Simulation summary

| crystal | case | functional | remark | result |
|---|---|---|---|---|
| Janus MoSSe homobilayer with atomic sequence Se-Mo-S-S-Mo-Se and stacking sequence AbA BcB from bottom to top | sites lettered from the bottom, anions in capitals, doped by two symmetric gates, carriers at 300 K, atoms held fixed | r2SCAN+rVV10 | not checked against measurements | share of the carriers on layer 1 from the bottom with 0.3×10¹³ electrons per cm² 0.82; share of the carriers on layer 2 from the bottom with 0.3×10¹³ electrons per cm² 0.18; share of the carriers on layer 1 from the bottom with 1×10¹³ electrons per cm² 0.69; share of the carriers on layer 2 from the bottom with 1×10¹³ electrons per cm² 0.31; share of the carriers on layer 1 from the bottom with 3×10¹³ electrons per cm² 0.59; share of the carriers on layer 2 from the bottom with 3×10¹³ electrons per cm² 0.41 |
| antiparallel bilayer HfS2 with AbC AcB stacking | sites lettered from the bottom, anions in capitals, doped by two symmetric gates, carriers at 300 K, atoms held fixed | rev-vdW-DF2 with spin-orbit coupling | not checked against measurements | share of the carriers on layer 1 from the bottom with 0.3×10¹³ electrons per cm² 0.29; share of the carriers on layer 2 from the bottom with 0.3×10¹³ electrons per cm² 0.71; share of the carriers on layer 1 from the bottom with 1×10¹³ electrons per cm² 0.38; share of the carriers on layer 2 from the bottom with 1×10¹³ electrons per cm² 0.62; share of the carriers on layer 1 from the bottom with 3×10¹³ electrons per cm² 0.45; share of the carriers on layer 2 from the bottom with 3×10¹³ electrons per cm² 0.55 |
| Janus WSSe homobilayer with atomic sequence S-W-Se-Se-W-S and stacking sequence AbA BcB from bottom to top | sites lettered from the bottom, anions in capitals, doped by two symmetric gates, carriers at 300 K, atoms held fixed | rev-vdW-DF2 | not checked against measurements | share of the carriers on layer 1 from the bottom with 0.3×10¹³ electrons per cm² 0.56; share of the carriers on layer 2 from the bottom with 0.3×10¹³ electrons per cm² 0.44; share of the carriers on layer 1 from the bottom with 1×10¹³ electrons per cm² 0.56; share of the carriers on layer 2 from the bottom with 1×10¹³ electrons per cm² 0.44; share of the carriers on layer 1 from the bottom with 3×10¹³ electrons per cm² 0.55; share of the carriers on layer 2 from the bottom with 3×10¹³ electrons per cm² 0.45 |
| antiparallel bilayer ZrSe2 with AbC AcB stacking | sites lettered from the bottom, anions in capitals, doped by two symmetric gates, carriers at 300 K, atoms held fixed | r2SCAN+rVV10 | not checked against measurements | share of the carriers on layer 1 from the bottom with 0.3×10¹³ electrons per cm² 0.18; share of the carriers on layer 2 from the bottom with 0.3×10¹³ electrons per cm² 0.82; share of the carriers on layer 1 from the bottom with 1×10¹³ electrons per cm² 0.31; share of the carriers on layer 2 from the bottom with 1×10¹³ electrons per cm² 0.69; share of the carriers on layer 1 from the bottom with 3×10¹³ electrons per cm² 0.42; share of the carriers on layer 2 from the bottom with 3×10¹³ electrons per cm² 0.58 |
| bilayer α-In2Se3 with AcBbA BcCaB stacking (tetrahedral sides facing each other) | sites lettered from the bottom, anions in capitals, doped by two symmetric gates, carriers at 300 K, atoms held fixed | rev-vdW-DF2 | not checked against measurements | share of the carriers on layer 1 from the bottom with 0.3×10¹³ electrons per cm² 0.48; share of the carriers on layer 2 from the bottom with 0.3×10¹³ electrons per cm² 0.52; share of the carriers on layer 1 from the bottom with 1×10¹³ electrons per cm² 0.49; share of the carriers on layer 2 from the bottom with 1×10¹³ electrons per cm² 0.51; share of the carriers on layer 1 from the bottom with 3×10¹³ electrons per cm² 0.49; share of the carriers on layer 2 from the bottom with 3×10¹³ electrons per cm² 0.51 |
| 4-layer stack of InSe in AbbA BccB CaaC AbbA stacking | sites lettered from the bottom, anions in capitals, doped by two symmetric gates, carriers at 300 K, atoms held fixed | DFT (LDA) | not checked against measurements | share of the carriers on layer 1 from the bottom with 0.3×10¹³ electrons per cm² 0.21; share of the carriers on layer 2 from the bottom with 0.3×10¹³ electrons per cm² 0.26; share of the carriers on layer 3 from the bottom with 0.3×10¹³ electrons per cm² 0.27; share of the carriers on layer 4 from the bottom with 0.3×10¹³ electrons per cm² 0.25; share of the carriers on layer 1 from the bottom with 1×10¹³ electrons per cm² 0.22; share of the carriers on layer 2 from the bottom with 1×10¹³ electrons per cm² 0.26 |
| stack of two identically oriented WSi2N4 monolayers in the AbBcBbA BcCaCcB arrangement | sites lettered from the bottom, anions in capitals, doped by two symmetric gates, carriers at 300 K, atoms held fixed | DFT (LDA) | not checked against measurements | share of the carriers on layer 1 from the bottom with 0.3×10¹³ electrons per cm² 0.04; share of the carriers on layer 2 from the bottom with 0.3×10¹³ electrons per cm² 0.96; share of the carriers on layer 1 from the bottom with 1×10¹³ electrons per cm² 0.22; share of the carriers on layer 2 from the bottom with 1×10¹³ electrons per cm² 0.78; share of the carriers on layer 1 from the bottom with 3×10¹³ electrons per cm² 0.37; share of the carriers on layer 2 from the bottom with 3×10¹³ electrons per cm² 0.63 |
| WSe2 monolayer covered by a parallel-oriented MoSe2 monolayer in AbA CaC registry | sites lettered from the bottom, anions in capitals, strained to a common lattice, doped by two symmetric gates, carriers at 300 K, atoms held fixed | DFT (LDA) | not checked against measurements | share of the carriers on layer 1 from the bottom with 0.3×10¹³ electrons per cm² 0.24; share of the carriers on layer 2 from the bottom with 0.3×10¹³ electrons per cm² 0.76; share of the carriers on layer 1 from the bottom with 1×10¹³ electrons per cm² 0.25; share of the carriers on layer 2 from the bottom with 1×10¹³ electrons per cm² 0.75; share of the carriers on layer 1 from the bottom with 3×10¹³ electrons per cm² 0.28; share of the carriers on layer 2 from the bottom with 3×10¹³ electrons per cm² 0.72 |
| antiparallel bilayer HfSe2 with AbC AcB stacking | sites lettered from the bottom, anions in capitals, doped by two symmetric gates, carriers at 300 K, atoms held fixed | DFT (LDA) | not checked against measurements | share of the carriers on layer 1 from the bottom with 0.3×10¹³ electrons per cm² 0.09; share of the carriers on layer 2 from the bottom with 0.3×10¹³ electrons per cm² 0.91; share of the carriers on layer 1 from the bottom with 1×10¹³ electrons per cm² 0.19; share of the carriers on layer 2 from the bottom with 1×10¹³ electrons per cm² 0.81; share of the carriers on layer 1 from the bottom with 3×10¹³ electrons per cm² 0.35; share of the carriers on layer 2 from the bottom with 3×10¹³ electrons per cm² 0.65 |
| MoS2–WS2 bilayer stacked AbA–BaB with the upper WS2 layer rotated in plane by 180° | sites lettered from the bottom, anions in capitals, strained to a common lattice, doped by two symmetric gates, carriers at 300 K, atoms held fixed | r2SCAN+rVV10 | not checked against measurements | share of the carriers on layer 1 from the bottom with 0.3×10¹³ electrons per cm² 1; share of the carriers on layer 2 from the bottom with 0.3×10¹³ electrons per cm² 0.00; share of the carriers on layer 1 from the bottom with 1×10¹³ electrons per cm² 1; share of the carriers on layer 2 from the bottom with 1×10¹³ electrons per cm² 0.00; share of the carriers on layer 1 from the bottom with 3×10¹³ electrons per cm² 0.91; share of the carriers on layer 2 from the bottom with 3×10¹³ electrons per cm² 0.09 |
| MoSe2 (4 layers, stacked AbA BcB CaC AbA) | sites lettered from the bottom, anions in capitals, doped by two symmetric gates, carriers at 300 K, atoms held fixed | r2SCAN+rVV10 | not checked against measurements | share of the carriers on layer 1 from the bottom with 0.3×10¹³ electrons per cm² 0.31; share of the carriers on layer 2 from the bottom with 0.3×10¹³ electrons per cm² 0.39; share of the carriers on layer 3 from the bottom with 0.3×10¹³ electrons per cm² 0.23; share of the carriers on layer 4 from the bottom with 0.3×10¹³ electrons per cm² 0.06; share of the carriers on layer 1 from the bottom with 1×10¹³ electrons per cm² 0.32; share of the carriers on layer 2 from the bottom with 1×10¹³ electrons per cm² 0.35 |